Simulation summary

Formula	Space group	Theory	Curie temperature TC [K]	Spin-wave bandwidth [meV]
CCrGaTi	P-6m2	r²SCAN	358	401